Simulation summary

| Compound | Symmetry | System | Functional | Specific surface energy [J/m²] |
|---|---|---|---|---|
| Mg(BF4)F | C2/c | (010) surface | r²SCAN | 0.40 |
| AlHf₂Os₃ (01-15) | R-3m, no. 166 | - | r²SCAN | 2.41 |
| alpha-CoV2O6 | C2/m | (11-2) surface | r2SCAN+U+rVV10 | 1.13 |
| Gd₂O₅Zr (310) | C2/c, no. 15 | - | r²SCAN | 0.98 |